Computed values

crystal, space group, method, result
Zr(BH4)4, P-43m, HSE06, theoretical minimum direct band gap 6.29 eV; theoretical band-gap energy (incl. SOC) 6.25 eV
Ba₃Sr₃As₄P₂, P-62m, r2SCAN+rVV10 shifted to the HSE06 gap, refractive index in the long-wavelength limit 2.75; clamped-ion dielectric permittivity ε(∞) 7.57; 589 nm refractive index 3.41; long-wavelength birefringence 0.610; Δn at 589 nm 1.411; direct absorption onset at α = 1 μm⁻¹ 1.68 eV
NiRu₄Ir₇, P-1, r2SCAN, modulus of the Ni atomic spin moment with SO coupling 0.00 μB
GdI, R-3m, r2SCAN+rVV10, magnetization 1.29 T; spin polarization at EF -57 %
B19 MoRh, -, r2SCAN, avg. Bader vol. (Mo) 13.4 Å³; avg. Bader vol. (Rh) 15.5 Å³
LaNbVO₆, C2, r2SCAN+U, distance between the nearest vanadium and oxygen atoms 1.87 angstrom; distance between the nearest niobium and oxygen atoms 1.96 angstrom; distance between the nearest lanthanum and oxygen atoms 2.42 angstrom
Ca₂Pt₂Ga, C2/c, r2SCAN, volume per atom 21.1 Å³/atom
CeAgO(AsO₄), C2/c, HSE06, theoretical band gap 3.27 eV